{"formula": "clean (110) surface of tungsten", "case": "butylsilane adsorbed, lateral cell area: 1.13 nm²", "xc": "r²SCAN+rVV10", "molecular E_ads, negative for exothermic adsorption [eV]": -3.58}